Computed values

At the CCSD(T)//ωB97X-D3(BJ) level, the TaCl$_5$⁻ + PH$_3$ channel of dissociative attachment to TaCl$_5$(PH$_3$) in the gas phase (remark: not checked against measurements) shows a thermochemical threshold E$_{th}$(0 K) of -1.95 eV. According to r2SCAN on r2SCAN+rVV10 geometries, a surface Si atom (bonded to 4 O, and to C of the adsorbate; 1.4 Å below the adsorbate-free surface's top heavy atom) beside intact adsorbed MgCp2 on dried amorphous SiO$_2$ surface with strained, exposed Si and a free OH density of 1.4 nm⁻² (coverage = 0.69/nm2) (remark: one small patch, and a learned potential made the glass; the surface is metastable, as it has a lower form; partly dissociated, with a bond stretched by over 18%; at best metastable, as a reacted form is lower) has a ground-state Bader charge of Si of 3.13 e and a Bader atomic charge q(Si) in the core-hole final state, hole charge counted of 2.89 e.